Calculated properties

Formula & System & Functional & Remark & Result \\
\hline
(2×1)-reconstructed Si(100) surface with each dimer atom capped by a single Cl & etch step Cl2(g) → Cl (held as an anion, near the surface but with no covalent bond to it) + Cl (on the site's own Si and its neighbour Ge), with the surface's Si-Ge parted (the first reaction of Cl2 near the Si-Ge back bond of (*Ge)2(*GeCl)SiCl; Ge in place of three of the site's Si neighbours), 1.18 nm² surface cell & r2SCAN+rVV10 & - & change in surface-normal dipole per cell at the TS vs. the pre-reaction surface (outward positive) -0.08 e Å; partial atomic charge (Hirshfeld) of the reacting Si in the transition structure 0.12 e; outward supercell dipole with surface-bound products minus that of the starting surface -0.69 e Å \\
α-SiO$_2$ (quartz) (10-10) with 7.6 vicinal Si–OH per nm² & etch step (*O)2SiF2 + H2O(g) → (*O)SiF2(OH) + *OH (H2O breaking the Si-O back bond; once the site has reacted with 1 HF), 1.31 nm² surface cell & r2SCAN+rVV10 & - & outward supercell dipole with surface-bound products minus that of the starting surface -0.23 e Å \\
fluorine-passivated Si$_{0.5}$Ge$_{0.5}$(100)-2×1 surface with a single F bonded to every dimer atom & etch step (*Ge)(*Si)(*SiF)GeF + H(g) → (*Si)(*SiF)GeHF + *Ge• (H• breaking the Ge-Ge back bond), at a site with one Ge that starts bonded to F at 1.75, Si at 2.40, Si at 2.47 and Ge at 2.43 Å, whose 2.43 Å bond breaks, 1.22 nm² cell & r2SCAN+rVV10 & one random arrangement of the alloy & outward supercell dipole with surface-bound products minus that of the starting surface 0.16 e Å \\
Ge(111), with one H on each top Ge atom & etch step (*Ge)GeH(OH)2 + HF(g) → *GeH + GeHF(OH)2(g) (HF breaking the last Ge-Ge back bond), 1.25 nm² cell & r2SCAN+rVV10 & - & change in surface-normal dipole per cell at the TS vs. the pre-reaction surface (outward positive) -0.11 e Å; partial atomic charge (Hirshfeld) of the reacting F in the transition structure -0.24 e; partial atomic charge (Hirshfeld) of the reacting H in the transition structure 0.00 e; change in outward dipole moment per cell after the reaction step and removal of any gaseous product, relative to the surface before the step 0.03 e Å \\
bare (10-10)-oriented AlN substrate & etch step CF3I(g) → CF2 (on 1 Al) + F (on 1 Al) + I (on 1 Al), where the CF2 is held only through its F, with no bond from its C to the surface (CF3I breaking its C-I bond), 0.93 nm² surface cell & r2SCAN+rVV10 & a far lower form of the product probably exists & outward supercell dipole with surface-bound products minus that of the starting surface -0.08 e Å \\
β-Si3N4(0001) with 6.0 NH2 and 6.0 NH per nm² & reaction N-H* + AlBr3 → N-AlBr2* + HBr (first ligand exchange), 1.50 nm² cell & r2SCAN+rVV10 & - & change in outward dipole moment per cell from the pre-reaction to the post-reaction surface (any gaseous product removed) -1.11 e Å \\
monoclinic ZrO$_2$(-111) hydroxylated with 2.3 terminal and 2.3 bridging OH plus 2.3 H$_2$O per nm² & etch step HBr(g) → Br (on 1 Zr) + H (on 1 O) (HBr splitting its H-Br bond, starting over Zr and O), 1.33 nm² surface cell & r2SCAN+rVV10 & - & outward supercell dipole with surface-bound products minus that of the starting surface -0.26 e Å \\